Simulation summary

Formula	Space group	Theory	Cell volume per atom [Å3/atom]
LiLaSnS4	Ama2	r²SCAN+rVV10	24
Li2Mg4Hf9N14	R-3m	r²SCAN+rVV10	11